Q: What does WC give for β-silicon carbide (remark: doubtful: it includes the strain energy of another functional's geometry)?
A: The energy relative to the P63mc phase is 0.97 meV atom⁻¹.